Simulation summary

1. tetragonal SrMgTiPt2 (No. 119): DFT (LDA) theoretical band gap 0.00 eV